Simulation summary

Within PBE, CaSn (Cmcm) is found to have a cell volume per atom of 30.8 Å3/atom.